Calculations on BaAl4 in I4/mmm (-1.5% uniaxial strain along [001]) with r²SCAN yield a length of lattice vector a of 4.579 Å, a unit cell dimension c of 11.16 Å, a theoretical density of 3.480 g/cm³, an average distance from each atom to its closest neighbor of 2.854 Å, a minimum distance from Ba to its nearest neighbors of 3.503 Å and a maximum first-shell bond length around barium of 3.610 Å. Experiment gives unstrained BaAl4 (BaAl4 type, I4/mmm) a = 4.57, c = 11.25 Å. Experiment gives unstrained BaAl4 (I4/mmm) a density of 3.54 g/cm³ (X-ray density).